Simulation summary

Compound, System, Theory, Remark, Result
Al2O3 in the amorphous state, "reaction Al-O + H2 → Al-H + H-O of one molecule with one Al-O bond, at one 1.83 Å bond selected for low transition-state and product energies, attacked Al coordinated by 5 O, leaving O by 3 Al, Al–O–Al angles of 118° and 148° to the breaking bond", rev-vdW-DF2 on r2SCAN+rVV10 geometries, the same calculation in r2SCAN+rVV10 missed its lab check on reaction energies; a learned potential made the glass; other bonds change too; the search is unsure in glasses with a metal; includes a lasting rearrangement of the glass, product-state energy with the free molecule plus empty glass as the zero of energy (negative = more stable) 0.49 eV
the reaction CH3C(CH2)N* + O* → CH3C(CH)N* + OH* on Mo(321), -, rev-vdW-DF2, not checked against measurements, ΔE_rxn (species adsorbed separately) 0.23 eV
otherwise H-saturated Si(001)(2×1), "reaction GeH3* + H* → GeH2* + H2(g) (elimination from an adsorbed fragment; the group's H leaves with the other site's H) at neighbouring atoms of two dimers in one row (Si-GeH3 and Si-H), 2.36 nm² simulation cell", ωB97M-V//r2SCAN+rVV10 with a CCSD(T) cluster correction, not checked against measurements, reaction energy to the separated products 1.24 eV; reaction energy with products still adsorbed 1.16 eV; energy cost of desorbing the gaseous product from the surface 0.08 eV
the reaction BH2* → BH* + H* on Rh(211), -, rev-vdW-DF2, not checked against measurements, ΔE_rxn (species adsorbed separately) -0.38 eV
the reaction Ir(cod)(Cp)* → Ir(cyclo[CCH2CH2CHCHCH2CH2CH])(Cp)* + H* on Ir(111), "cod: 1,5-cyclooctadiene", RPBE//rev-vdW-DF2, this method puts whole depositions too far uphill, ΔE_rxn (species adsorbed separately) -1.42 eV
bare W(110), "reaction HfI4 → HfI3* + I* at a full inhibitor layer of butanethiol (bound by BuSH → C4H9* + S* + ½ H2; 2.7 per nm²), less one molecule per cell,, 1.48 nm² cell", optB88-vdW//r2SCAN+rVV10, "not checked against measurements; the inhibitors move aside, over an unknown barrier", "reaction energy to the adsorbed products, relative to the separated reactants -3.33 eV"
reaction Ru(Me-amd)2(CO)* → Ru(Me-amd)2* + CO* on Ru(10-11), "Me-amd: N,N'-dimethylacetamidinate", RPBE//rev-vdW-DF2, this method puts whole depositions too far uphill, ΔE_rxn (species adsorbed separately) -0.38 eV
decomposition of the BI adsorbate to B and I adatoms on copper (111), -, optB88-vdW//rev-vdW-DF2, not checked against measurements, ΔE_rxn (species adsorbed separately) 0.36 eV
*Al(CH3)2Cl → *Al(CH3)2 + *Cl on Al3Ta(110) (Al-terminated), -, optB88-vdW//rev-vdW-DF2, this method puts whole depositions too far uphill, ΔE_rxn (species adsorbed separately) 0.41 eV
"splitting of surface-bound CH2 into surface-bound CH and one hydrogen adatom on the silicon/titanium-terminated (131) face of C54 TiSi2 (a-axis shortest, c-axis longest)", -, rev-vdW-DF2, not checked against measurements, ΔE_rxn (species adsorbed separately) 0.16 eV
2×1 reconstruction of the clean Ge(001) surface, "reaction As (adatom) + Ge (top layer) → As (top layer) + Ge (adatom) (an adatom's exchange into the top layer), 2.56 nm² simulation cell", RPBE//r2SCAN+rVV10, not checked against measurements, reaction energy ΔE -0.09 eV; ΔEr to the product at the lowest-energy site found -0.30 eV
pristine TiN(100), "reaction [C4H9S]* + MoO2Br2 → Br* + [C4H9S]MoO2Br at a full inhibitor layer of butanethiol (bound by BuSH → C4H9S* + ½ H2; 5.6 per nm²), 1.78 nm² periodic slab model", r2SCAN+rVV10, not checked against measurements; other bonds change too; the reference layer relaxed to a lower form, reaction energy from the separated reactants to the separated products 0.83 eV
amorphous SiO2 surface with an OH density of 4.1 nm⁻², "reaction [C2H3O2]* + Mo(cht)(CO)3 → [C2H3O2]Mo(cht)(CO)2* + CO (Mo(cht)(CO)3 = tricarbonyl(cycloheptatriene)molybdenum) at a full inhibitor layer of acetic acid (bound by AcOH + OH* → C2H3O2* + H2O; 3.4 per nm²), 1.45 nm² periodic slab model", rev-vdW-DF2//r2SCAN+rVV10, not checked against measurements; one patch of a glass that a learned potential made; the slab has a lower form, "reaction energy to the adsorbed products, relative to the separated reactants 0.58 eV; reaction energy from the separated reactants to the separated products 0.83 eV"
the reaction Sc(CH3C(CH2)CH3)Cp2* → ScCp2* + CH3C(CH2)CH3* on Al/Sc-terminated Al3Sc(111), -, rev-vdW-DF2, this method puts whole depositions too far uphill, ΔE_rxn (species adsorbed separately) -0.62 eV
AlClF2(ads) → AlClF(ads) + F(ads) on NiAl(110) with mixed Al/Ni termination, -, rev-vdW-DF2, this method puts whole depositions too far uphill, ΔE_rxn (species adsorbed separately) 0.68 eV
otherwise H-saturated Si(001)(2×1), "reaction SiH2CH3* + H* → SiH2* + CH4(g) (elimination from an adsorbed fragment; the group's CH3 leaves with the other site's H) at the two atoms of one dimer (Ge-SiH2CH3 and Ge-H), 2.36 nm² simulation cell", HSE06-D3(BJ)//r2SCAN+rVV10, not checked against measurements, "energy of reaction to the separated products, best of the sites examined 1.02 eV"
*Mo(NH3)Br3 → *Mo(HBr)(NH2)Br2 on β-Mo2N(001) (Mo/N termination), -, r2SCAN+rVV10//rev-vdW-DF2, this method puts whole depositions too far uphill; may include the slab's own magnetism, ΔE_rxn (species adsorbed separately) 1.60 eV
elementary step CH2NH* + * → CH2* + NH* on tetragonal MoSi2(112) with Si termination, -, r2SCAN+rVV10//rev-vdW-DF2, not checked against measurements, ΔE_rxn (species adsorbed separately) -0.72 eV
the reaction CNH* → NH* + C* on Si-terminated NiSi2(111), -, r2SCAN+rVV10//rev-vdW-DF2, not checked against measurements, ΔE_rxn (species adsorbed separately) 1.31 eV
amorphous Si3N4 with 4.3 NH2 and 4.3 NH per nm², "reaction Ru(dmbd)(CO)3 → Ru(dmbd)(CO)2* + CO (Ru(dmbd)(CO)3 = tricarbonyl(2,3-dimethylbutadiene)ruthenium) at a full inhibitor layer of acetic acid (bound by AcOH + NH2* → C2H3O2* + NH3; 4.3 per nm²), 1.16 nm² cell", ωB97M-V//r2SCAN+rVV10, not checked against measurements; its edge-sharing tetrahedra may be unusually reactive; one patch of a glass that a learned potential made; the slab has a lower form, reaction energy from the separated reactants to the separated products 1.61 eV
"θ-CuAl2(001), Al-terminated: cyclo[CCH2CHCHCHCHCHCH]* → cyclo[CCHCHCHCHCHCHCH]* + H*", -, r2SCAN+rVV10//rev-vdW-DF2, not checked against measurements, ΔE_rxn (species adsorbed separately) 0.35 eV
H-covered 4H-SiC(000-1) with bilayer steps, "reaction H* + H* → H2(g) (recombinative desorption) at two neighbouring atoms of a step's edge (Si-H and Si-H), 2.62 nm² cell", RPBE//r2SCAN+rVV10, not checked against measurements, reaction energy with products still adsorbed 2.82 eV
amorphous HfO2 surface with an OH density of 6.7 nm⁻², "reaction O-H* + Hf(OtBu)4 → O-Hf(OtBu)3* + tBuOH (Hf(OtBu)4 = tetrakis(tert-butoxo)hafnium) at a full inhibitor layer of butylphosphonic acid (bound by BuPO3H2 + OH* → PC4H10O3* + H2O; 3.3 per nm²), less one molecule per cell,, 1.19 nm² periodic slab model", HSE06-D3(BJ)//r2SCAN+rVV10, "not checked against measurements; a surface atom is drawn up, over an unknown barrier; one patch of a glass that a learned potential made", "reaction energy to the adsorbed products, relative to the separated reactants -0.79 eV"
Ir(CO)2* → Ir(CO)* + CO* on Si-terminated IrSi(011) (b < a < c), -, r2SCAN+rVV10//rev-vdW-DF2, this method puts whole depositions too far uphill, ΔE_rxn (species adsorbed separately) 0.63 eV
the reaction Al(Me-amd)(CH3)2* → Al(CH3)2* + Me-amd* on Ni(111), "Me-amd: N,N'-dimethylacetamidinate", RPBE//rev-vdW-DF2, this method puts whole depositions too far uphill, ΔE_rxn (species adsorbed separately) 0.11 eV